gaseous MoH2(EtCp)(HCOO) / PW6B95-D3(BJ)//ωB97X-D3(BJ) / triplet energy relative to the singlet state: 12.1 kJ/mol